Calculations on hydrogen interstitial close to the amorphous Al$_{2}$O$_{3}$/amorphous SiO$_{2}$ interface (1.5 Å into the amorphous SiO2 from interface 2, bonded to 1 O at charge +1, bonded to 1 Al at charge -1) with HSE (remark: one site in one model; a metastable level; the H stays a proton, with its electrons on the stack's own atoms; this method missed its lab check; includes rebonding) yield a vertical level above valence band of amorphous Al2O3 (charge 0 to +1) of 1.90 eV, a relaxation energy after the vertical transition (charge 0 to +1) of 3.41 eV and a mass-weighted displacement ΔQ between the charge states (+1/0) of 7.7 amu^½ Å.